Simulation summary

An O atom (bonded to 1 In, 1 Ga and 1 Zn; 2.90 Å from the defect) at interstitial H (charge -1; as H on metal; nearest metals Zn at 1.6 Å, Zn at 1.7 Å, In at 3.3 Å, Zn at 3.4 Å and Zn at 3.4 Å) in amorphous InGaZnO4 of low density (5.24 g/cm³) was studied in LAK on r²SCAN geometries (remark: such values missed their lab check; a learned potential made the glass; usually not the lowest form at this charge), where its C_Q(¹⁷O) equals 4.80 MHz.

An O atom (bonded to 4 In at 2.15 to 2.27 Å) in amorphous phase of In-Ga-Zn-O with 3:1:2 cation stoichiometry (defect-free, quenched sample 3) was studied in r²SCAN with semicore states (remark: such values missed their lab check; a learned potential made the glass), where its C_Q(¹⁷O) equals 3.44 MHz.

Within LAK on r²SCAN geometries, an O atom (bonded to 1 Ga and 2 Zn at 1.84 to 1.94 Å) (the higher in coupling of 2 such) in amorphous phase of In-Ga-Zn-O with 1:1:2 cation stoichiometry (defect-free, quenched sample 6) (remark: such values missed their lab check; a learned potential made the glass) is found to have a C_Q(¹⁷O) of 5.05 MHz.

An O atom (bonded to 3 Zn; to 4 Zn without the defect; 3.09 Å from the defect) at an O vacancy (charge +2; the missing O was bonded to 4 Zn; nearest metals Zn at 2.4 Å, Zn at 2.5 Å, Zn at 2.6 Å, Zn at 2.6 Å and Zn at 3.3 Å) in amorphous indium zinc oxide with an atomic In:Zn ratio of 1:3 was studied in LAK on r²SCAN geometries (remark: such values missed their lab check; a learned potential made the glass; includes a lasting rearrangement of the glass), where its C_Q(¹⁷O) equals 1.79 MHz.

An O atom (bonded to 3 In and 1 Zn; 3.56 Å from the defect) (the lower in coupling of 2 such) at an O vacancy (charge +2; the missing O was bonded to 3 In; nearest metals In at 2.4 Å, In at 2.6 Å, In at 2.9 Å, In at 2.9 Å and Zn at 3.2 Å) in amorphous In-Ga-Zn oxide (In:Ga:Zn = 10:1:1) was studied in LAK on r²SCAN geometries (remark: such values missed their lab check; a learned potential made the glass), where its C_Q(¹⁷O) equals -1.47 MHz.

Within r²SCAN with semicore states, an O atom (bonded to 2 In and 1 Ga at 1.84 to 2.12 Å) in amorphous phase of In-Ga-Zn-O with 4:2:3 cation stoichiometry (defect-free, quenched sample 5) (remark: such values missed their lab check; a learned potential made the glass) is found to have a C_Q(¹⁷O) of 4.75 MHz.

An O atom (bonded to 3 Ga at 1.87 to 1.98 Å) in amorphous phase of In-Ga-Zn-O with 2:2:1 cation stoichiometry (defect-free, quenched sample 2) was studied in LAK on r²SCAN geometries (remark: such values missed their lab check; a learned potential made the glass), where its C_Q(¹⁷O) equals 5.87 MHz.

An O atom (bonded to 2 Ga and 1 Zn at 1.84 to 1.94 Å) in amorphous Ga-Zn oxide (Ga:Zn = 2:1) (defect-free, quenched sample 1) was studied in r²SCAN with semicore states (remark: such values missed their lab check; a learned potential made the glass), where its C_Q(¹⁷O) equals 5.38 MHz.

An O atom (bonded to 2 Ga at 1.79 Å) in a-Ga2O3 (defect-free, quenched sample 2) was studied in HSE06 on r²SCAN geometries (remark: such values missed their lab check; a learned potential made the glass; the sign means little, as η is near 1), where its C_Q(¹⁷O) equals -4.82 MHz.

An O atom (bonded to 4 Zn at 1.94 to 2.13 Å) in amorphous gallium zinc oxide with an atomic Ga:Zn ratio of 1:2 (defect-free, quenched sample 1) was studied in DFT (r2SCAN) (remark: such values missed their lab check; a learned potential made the glass), where its C_Q(¹⁷O) equals 3.82 MHz and its quadrupole asymmetry parameter η equals 0.35.

Within LAK on r²SCAN geometries, an O atom (bonded to 3 Ga; 2.76 Å from the defect) at interstitial H (charge -1; as H on metal; nearest metals In at 1.8 Å, In at 2.0 Å, Ga at 3.3 Å, Ga at 3.4 Å and Ga at 3.5 Å) in amorphous indium gallium oxide with an atomic In:Ga ratio of 3:1 (remark: such values missed their lab check; a learned potential made the glass; usually not the lowest form at this charge; includes a lasting rearrangement of the glass) is found to have a C_Q(¹⁷O) of 5.00 MHz.

An O atom (bonded to 1 In and 3 Zn at 1.90 to 2.17 Å) in amorphous phase of In-Ga-Zn-O with 5:1:6 cation stoichiometry (defect-free, quenched sample 4) was studied in r²SCAN with semicore states (remark: such values missed their lab check; a learned potential made the glass), where its C_Q(¹⁷O) equals 1.90 MHz.

An O atom (bonded to 2 Ga and 1 Zn; 3.20 Å from the defect) at interstitial H (charge -1; as a hydroxyl; nearest metals Ga at 2.4 Å, In at 2.5 Å, In at 2.6 Å, Zn at 2.7 Å and In at 3.0 Å) in amorphous phase of In-Ga-Zn-O with 2:1:1 cation stoichiometry was studied in LAK on r²SCAN geometries (remark: such values missed their lab check; a learned potential made the glass; it may ionize in a larger cell; metals trap two of the electrons, and in HSE06 such forms are almost never as stable as charge +1), where its C_Q(¹⁷O) equals 4.42 MHz.

Within HSE06 on r²SCAN geometries, an O atom (bonded to 2 Ga and 1 Zn; 3.22 Å from the defect) at interstitial H (charge -1; as a hydroxyl; nearest metals Ga at 2.3 Å, Ga at 2.4 Å, Ga at 2.4 Å, Ga at 2.9 Å and Ga at 3.0 Å) in amorphous Ga-Zn oxide (Ga:Zn = 5:1) (remark: such values missed their lab check; a learned potential made the glass; metals trap two of the electrons, and in HSE06 such forms are almost never as stable as charge +1) is found to have a C_Q(¹⁷O) of 5.46 MHz.

Within DFT (r2SCAN), an O atom (bonded to 1 In and 2 Zn; 1.62 Å from the defect) at interstitial H (charge +1; as a hydroxyl; nearest metals Zn at 2.4 Å, Ga at 2.4 Å, In at 2.7 Å, Zn at 3.1 Å and In at 3.1 Å) in amorphous phase of In-Ga-Zn-O with 1:3:2 cation stoichiometry (remark: such values missed their lab check; a learned potential made the glass) is found to have a C_Q(¹⁷O) of 3.90 MHz and a quadrupole asymmetry parameter η of 0.72.

An O atom (neighbours Zn at 2.00 Å (which has 4 O), In at 2.05 Å (5 O), In at 2.10 Å (5 O); 2.54 Å from the defect) at an O vacancy holding one H (charge +1; as H on metal; the missing O was bonded to 2 In and 2 Zn; nearest metals Zn at 2.0 Å, Zn at 2.1 Å, In at 2.1 Å, In at 2.4 Å and Zn at 3.4 Å) in amorphous indium zinc oxide with an atomic In:Zn ratio of 1:2 was studied in LAK on r²SCAN geometries (remark: such values missed their lab check; a learned potential made the glass), where its C_Q(¹⁷O) equals 5.23 MHz and its quadrupole asymmetry parameter η equals 0.57.

Within LAK on r²SCAN geometries, an O atom (bonded to 2 In and 1 Ga; 3.11 Å from the defect) at interstitial H (charge -1; as H on metal; nearest metals In at 2.0 Å, In at 2.0 Å, In at 2.8 Å, In at 2.9 Å and In at 3.0 Å) in amorphous phase of In-Ga-Zn-O with 3:1:1 cation stoichiometry (remark: such values missed their lab check; a learned potential made the glass; usually not the lowest form at this charge; includes a lasting rearrangement of the glass) is found to have a C_Q(¹⁷O) of 4.70 MHz.

An O atom (bonded to 1 In, 1 Ga and 1 Zn at 1.83 to 2.15 Å) in amorphous In-Ga-Zn oxide (In:Ga:Zn = 5:1:3) (defect-free, quenched sample 3) was studied in LAK on r²SCAN geometries (remark: such values missed their lab check; a learned potential made the glass), where its C_Q(¹⁷O) equals 3.14 MHz.